DFT results

formula	functional	work of interfacial separation [J/m2]	shortest interatomic distance across the interface [angstrom]	contact potential difference Φ(HfSiS) − Φ(Mo$_3$Al$_2$C) [eV]
P4/nmm HfSiS(001) on P4132 Mo3Al2C(100)	r2SCAN+rVV10	1.66	2.39	0.317